Computed values

Formula	Space group	Case	Theory	Remark	Result
NH$_2$* on CsCl-structured RuSi(110), Ru/Si-terminated, precovered with 6.2 N nm⁻²	-	A = 0.97 nm²	rev-vdW-DF2	the surface itself rearranges; an adsorbed state may be short-lived	net atoms-in-molecules (AIM) charge of the adsorbate -0.58 e; change in work function due to adsorption -0.62 eV; highest harmonic vibrational frequency of the adsorbate 3457 cm^-1
α-cristobalite SiO$_2$(101) surface with 4.9 single silanol groups/nm²	-	reaction In-O-H* + InMe3 → In-O-InMe2* + CH4 (next cycle's ligand exchange; following O-H* + InMe3 → O-InMe2* + CH4 and then O-InMe2* + H2O → O-InMe(OH)* + CH4 and then O-InMe(OH)* + H2O → O-In(OH)2* + CH4; the grafted In is bonded to one O and one OH of the surface), simulation cell of area 1.63 nm²	rev-vdW-DF2//r²SCAN+rVV10	r2SCAN+rVV10 missed its lab check on barriers; other bonds change too; the reference surface relaxed to a lower form; the starting fragment isn't quite the equation's	reverse activation energy relative to the adsorbed products 1.95 eV
pristine p(2×2)-reconstructed Ge(100) with buckled dimers	-	N atom (in C6H18HfN3; bonded to 2 C and Hf) of the adsorbed product of the step Hf(NMe2)3* → Hf(NMe2)2* + NMe2* (earlier: Hf(NMe2)4 dissociates at its bond to NMe2), at a coverage of 0.78/nm²	r²SCAN on r²SCAN+rVV10 geometries	the product may have lower forms	N Bader charge (ground state) -1.28 e
bare Al(111)	-	surface Al atom (bonded to 8 Al, and to Cl of the adsorbate; 0.1 Å above the adsorbate-free surface's top heavy atom) beside reacted ClF3 (split into Cl (on Al) and 3 × F (on Al)), coverage 0.91 per nm²	RPBE ΔSCF on r²SCAN+rVV10 geometries	its lab check passed, but had no case like this; other products may be lower	E$_B$(Al 2p3/2) (E$_F$ = 0, calibrated to one experimental line) 73.07 eV; ΔBE(Al 2p3/2) vs. the substrate peak 0.43 eV
Rh(111) clean surface	-	reaction SiMe3* → SiMe2* + Me* (further dissociation; following SiMe3(NMe2) → SiMe3* + NMe2*; the grafted Si is bonded to one Rh of the surface), surface supercell of 0.99 nm²	rev-vdW-DF2//r²SCAN+rVV10	not checked against measurements; its electronic state is in doubt; r2SCAN+rVV10's magnetism here may be an artefact	forward reaction barrier, E$_a$,fwd 0.12 eV; ΔE‡_rev 0.23 eV
amorphous Ga-Zn oxide (Ga:Zn = 1:2)	-	O atom (bonded to 2 Ga and 1 Zn; 3.74 Å from the defect) at interstitial H (charge -1; as a hydroxyl; nearest metals Zn at 2.5 Å, Ga at 2.5 Å, Zn at 2.6 Å, Ga at 2.7 Å and Zn at 2.8 Å)	HSE06 on r²SCAN geometries	such values missed their lab check; a learned potential made the glass; it may ionize in a larger cell; metals trap two of the electrons, and in HSE06 such forms are almost never as stable as charge +1	electric quadrupole coupling constant C_Q of the O-17 nucleus 5.95 MHz
a-SiOₓ (x = 1.5, Si$_{44}$O$_{66}$ model)	-	reaction Si-O + HCl → Si-Cl + H-O of one molecule with one Si-O bond, at the transition state of one 1.63-Å bond, selected as giving a low product energy, whose attacked Si carries 4 O and whose leaving O carries 2 Si set at 153° to the bond	r²SCAN+rVV10	the glass is a bond-switching model	q$_{Bader}$(attacked Si) 3.20 e; atoms-in-molecules (AIM) net charge of the leaving oxygen -1.53 e; Bader charge on the Cl atom of the molecule -0.68 e; Bader effective charge of the H atom that undergoes transfer 0.63 e
V_O + 2H defect close to the GeO$_2$/Ge(001) interface	-	z = 0.4 Å into amorphous GeO$_2$, with z = 0 at interface 1	HSE06	one site in one model	net spin magnetic moment in charge state +1 1 μB; largest atomic Hirshfeld spin population, on Ge, charge state +1 0.45 μB
tetragonal IrO$_2$	P4$_2$/mnm	vanadium diffusion via vacancies, substitutional on the Ir site, paired with V_Ir	r2SCAN	not checked against measurements	vacancy–solute binding energy, positive for attraction 0.87 eV
uncovered (111) face of CoSi$_2$ with a terminal silicon–cobalt–silicon trilayer	-	surface Si atom (bonded to 3 Co and 2 Si, and to Cl and W of the adsorbate; 0.1 Å above the adsorbate-free surface's top heavy atom) beside reacted WOCl4 (split into Cl2OW (on Co and Si), Cl (on Si) and Cl (on Co and Si)), at a coverage of 0.91/nm²	PBEsol ΔSCF on r²SCAN+rVV10 geometries	its lab check passed, but had no case like this; other products may be lower	E$_B$(Si 2p3/2) (E$_F$ = 0, calibrated to one experimental line) 99.75 eV; ΔBE(Si 2p3/2) vs. the substrate peak 0.18 eV
gas-phase oxygen transfer Rh(MeCp) + N2O → RhO(MeCp) + N2	-	-	ωB97M-V//ωB97X-D3(BJ)	this method missed its lab check on activation energies; a far lower saddle may exist	298 K activation enthalpy for the triplet channel measured from the separated-reactant asymptote -38.6 kJ mol⁻¹
hydroxylated α-Al2O3(0001), with 15.3 bridging OH per nm²	-	reaction O-AlEt2* + O3 → O-AlEt(OOOEt)* (oxidant's insertion; following O-H* + AlEt3 → O-AlEt2* + C2H6; the grafted Al is bonded to one O and one OH of the surface), 1.37 nm² cell	ωB97M-V//r²SCAN+rVV10	not checked against measurements	reaction energy relative to the separated reactants -4.25 eV
triclinic Ge$_4$Se$_3$S	P$\bar{1}$	Re substituting for Ge (ReGe), ordered alloy, Wyckoff position 2i with 1 S and 2 Se neighbors at an average distance of 2.53 Å	r²SCAN+rVV10 with HSE06 band edges	such peaks were too low in GaN	emission maximum assuming radiative electron capture by a center of charge 0 0.72 eV
wurtzite GaN	-	B–F defect pair (B$_{Ga}$–F$_{i}$), charge 0, spin 1/2, about Cs symmetry, nucleus: Ga with 4 N at 1.92 to 1.95 Å, 1.92 Å from the atom with the most spin	DD-PBE0 on HSE06 geometries	-	nuclear quadrupole coupling constant (NQCC) of gallium-69 26.0 MHz; site spin magnetisation (Voronoi-cell integration) 0.006 electrons
perovskite (BaTiO$_3$)_8 cell with 1 Ba missing and W occupying 1 of the Ti positions	-	lowest-energy configuration found, zero stress, space group R3m, pseudocubic axes with a ≤ b ≤ c	LDA	not checked against measurements; includes local shifts around the defects	average Ti polar off-centering along a 0.079 angstrom; average polar shift of Ti in the b direction 0.079 angstrom; average polar displacement of Ti along c 0.079 angstrom
Au	Fm-3m	free-standing 1.19 nm thick (111) film, 5 atomic layers, with 6.8 F atoms/nm² adsorbed in an ordered layer on the top face, 300 K, current along [1-21]	r2SCAN	not checked against measurements	ballistic conductance per width G/W at -0.2 eV relative to the Fermi level 10.7 G₀/nm; ballistic conductance per width G/W at -0.1 eV relative to the Fermi level 11.0 G₀/nm; ballistic conductance per width G/W at +0.1 eV relative to the Fermi level 11.6 G₀/nm; ballistic conductance per width G/W at +0.2 eV relative to the Fermi level 11.4 G₀/nm